DFT results

1. Sc5AsTe5 [C2/m], (100) surface, 6.0 Å film: r2SCAN workfunction 4.0 eV
2. TiCoAl4 (010) surface [Amm2, #38], 3.9 Å film: PBEsol workfunction 4.3 eV
3. W2O3I4 [C2/m, #12], 2D slab, 1 layer: rVV10 workfunction 4.9 eV
4. LaYIrGa [Amm2], (010) surface, 8.3 Å film: BLYP workfunction 1.8 eV
5. PtFeO2 (11-20) surface [R-3m, #166], 6.9 Å film: WC (remark: doubtful) workfunction 4.4 eV
6. Sc3NiAl5 (10-10) surface [P-62m, #189], 5.8 Å film: HSE06 workfunction 3.7 eV
7. LaCu2Zn4 (101) surface [I4/mmm, #139], 8.0 Å film: PBEsol workfunction 4.5 eV
8. V3W3Mo [P-1], (100) surface, 9.2 Å film: PBEsol workfunction 4.2 eV
9. Ni4Si (110) surface [I4/m, #87], 7.7 Å film: r2SCAN+rVV10 workfunction 4.5 eV
10. AgSn [I4/m], (110) surface, 15.0 Å film: r2SCAN workfunction 4.3 eV
11. MgPt2Si2 [C2/m], (010) surface, 3.4 Å film: EV93 workfunction 4.1 eV
12. SrCaPtAu (110) surface [F-43m, #216], 10.2 Å film: TM workfunction 2.6 eV
13. MoReS4 [Pc, #7], 2D slab, 2 layers: optB88-vdW workfunction 4.6 eV
14. ordered LaAs0.5Sb0.5, (110)-cut slab, about 9 Å thick ({100} on the underlying cubic axes), with Y for the outermost La: TM workfunction 4.2 eV
15. IrCu (100) surface [P4/nmm, #129], 10.8 Å film: PBEsol workfunction 4.9 eV
16. Ti2MoAl (110) surface [P4/mmm, #123], 9.1 Å film: HSE06 workfunction 4.7 eV
17. W4Mo2C3 (010) surface [Cm, #8], 13.5 Å film: r2SCAN workfunction 4.5 eV
18. NiAl5 (110) surface [P4/mmm, #123], 5.9 Å film: r2SCAN+rVV10 workfunction 4.6 eV
19. Ga2PAs, (0001) film, about 13 Å thick: HSE06 workfunction 4.1 eV
20. CaBe2Ge2-type SrPd2Sb2 (100) surface, 11.6 Å film: r2SCAN+SOC workfunction 4.0 eV
21. TiCoNiGa (110) surface [F-43m, #216], 6.1 Å film: r2SCAN (remark: doubtful) workfunction 4.4 eV
22. MnPt2Al, (110)-cut slab, about 12 Å thick, with Ga for the outermost Al: HSE06 workfunction 4.6 eV
23. MgHfSb (001) surface [P4/nmm, #129], 7.3 Å film: r2SCAN workfunction 3.8 eV
24. TaNb6Mo2 (001) surface [C2/m, #12], 9.2 Å film: PBEsol workfunction 3.8 eV
25. Zr2AlN (11-20) surface [R-3m, #166], 6.4 Å film: r2SCAN+rVV10 workfunction 3.1 eV
26. Sc4Co2Au (0001) surface [R-3m, #166], 21.3 Å film: LDA workfunction 2.9 eV
27. MoPt3Cu2 (101) surface [P4/mmm, #123], 10.7 Å film: r2SCAN workfunction 5.1 eV
28. Hf3ZrC2N2 [C2/m], (010) surface, 4.9 Å film: PBEsol workfunction 3.4 eV
29. Sc3Ir2Sn [P4/mmm], (101) surface, 9.0 Å film: r2SCAN workfunction 3.5 eV
30. MnFeB3 (001) surface [Cmcm, #63], 7.4 Å film: HSE06 workfunction 5.1 eV
31. Ta8Zn, (110)-cut slab, about 14 Å thick, with Nb for the outermost Ta: LDA workfunction 4.9 eV
32. La2Pt3NiIn2 (11-20) surface [P3m1, #156], 6.9 Å film: r2SCAN+rVV10 workfunction 3.4 eV